Calculated properties

compound & system & theory & remark & result \\
\hline
α-cristobalite SiO$_2$(101) surface with 4.9 single silanol groups per nm² & Br atom (in Br2H2HfN; bonded to Hf; one of 2 alike) of the adsorbed product of the step O-HfBr3* + NH3 → O-HfBr2(NH2)* + HBr (earlier: HfBr4 binds at O-H and loses Br as HBr), adsorbate coverage of 0.61 per nm² & PBEsol ΔSCF on r2SCAN+rVV10 geometries & its lab check passed, but had no case like this; the product may have lower forms & Br 3d5/2 binding energy (referenced to the vacuum level of the adsorbate-free surface, calibrated to one measured line) 75.02 eV \\
clean RuAl(110) surface & Br atom (bonded to 2 Ru of the surface; one of 2 alike) of reacted Br2 (split into 2 × Br (on Ru)), adsorbate coverage of 1.00 per nm² & RPBE ΔSCF on r2SCAN+rVV10 geometries & its lab check passed, but had no case like this; other products may be lower & Br 3d5/2 XPS peak position on a Fermi-referenced binding-energy scale calibrated with one measured line 69.09 eV \\
O(2×2)/Ru(0001) surface with hcp-site O at 1/4 ML coverage & Br atom (bonded to Hf, and to 3 Ru of the surface; one of 2 alike) of intact adsorbed HfBr4, adsorbate coverage of 0.99 per nm² & RPBE ΔSCF on r2SCAN+rVV10 geometries & its lab check passed, but had no case like this; partly dissociated, with a bond stretched by over 18%; a bond of the surface opens & Br 3d5/2 XPS peak position on a Fermi-referenced binding-energy scale calibrated with one measured line 69.43 eV \\
amorphous Al$_2$O$_3$ with 7.2 OH groups/nm² & Br atom (no bond to the surface; accepting 3 H bonds from O) of reacted HBr (split into Br (with no bond to the surface) and H (on O)), adsorbate coverage of 0.90 per nm² & HSE06 ΔSCF on r2SCAN+rVV10 geometries & its lab check passed, but had no case like this; one small patch, and a learned potential made the glass; the surface is metastable, as it has a lower form; other products may be lower & Br 3d5/2 binding energy (referenced to the vacuum level of the adsorbate-free surface, calibrated to one measured line) 73.47 eV \\
bare Cu(111) & Br atom (bonded to Ti, and to Cu of the surface; one of 2 alike) of intact adsorbed TiBr4, coverage 1.14 per nm² & PBEsol ΔSCF on r2SCAN+rVV10 geometries & its lab check passed, but had no case like this & Br 3d5/2 XPS peak position on a Fermi-referenced binding-energy scale calibrated with one measured line 68.90 eV \\
clean Rh(111) surface & Br atom (bonded to 3 Rh of the surface) of reacted HBr (split into Br (on Rh) and H (on Rh)), adsorbate coverage of 1.01 per nm² & PBEsol ΔSCF on r2SCAN+rVV10 geometries & other products may be lower & Br 3d5/2 XPS peak position on a Fermi-referenced binding-energy scale calibrated with one measured line 69.20 eV \\
silicon (100) surface in the 2×1 reconstruction with one bromine atom bonded to each dimer atom & surface Br atom (bonded to Si; level with the surface's top heavy atom; one of 8 alike) & r2SCAN ΔSCF on r2SCAN+rVV10 geometries & its lab check passed, but had no case like this & Br 3d5/2 ionization potential (IP, relative to vacuum, aligned to one experimental line) 74.41 eV \\